Computed values

vacancy-ordered double perovskite Br6PtRb2 (Fm-3m); r2SCAN+rVV10; energy separation between the two highest valence bands: 0.00 eV
As2InK3O8 (C2/m); DFT (r2SCAN); energy separation between the two highest valence bands: 0.18 eV
C9H10F6O5 (P2_1); r2SCAN+rVV10; energy separation between the two highest valence bands: 0.00 eV
Ge4Lu6O17 (P2/c); DFT (r2SCAN); energy separation between the two highest valence bands: 0.24 eV